First-principles data

| Crystal | Case | Theory | Remark | Result |
|---|---|---|---|---|
| Nb-substituted 2H-WSe2 (P63/mmc, 2% of W replaced, N_Nb = 3.2×10²⁰ cm⁻³) | bulk layered crystal, periodic array of neutral dopants, at the undoped r2SCAN+rVV10 lattice, no spin-orbit coupling | LAK on r2SCAN+rVV10 geometries | the same calculation in HSE06 missed its lab check | theoretical carrier-induced bandgap shift at matched hole density (undoped host, uniform neutralising background) 0.001 eV |
| antimony-doped 4H-SiC (P6_3mc) containing 1.3×10²¹ cm⁻³ of substitutional Sb_Si (2.78% of that sublattice) | periodic array of neutral dopants, site beside 4 C (quasi-cubic), at the undoped r2SCAN lattice, site symmetry 3m, no spin-orbit coupling | LAK on r2SCAN geometries | the same calculation in HSE06 missed its lab check; another form is close in energy, and other methods may prefer it | theoretical energy gap change of the dopant-free host with an equal number of excess electrons in a homogeneous neutralizing background -0.034 eV; electron optical effective mass (undoped host, same electron concentration, jellium background) 0.454 m_0; Drude plasma frequency of the pristine host with the same electron concentration and a uniform compensating background 2.02 eV |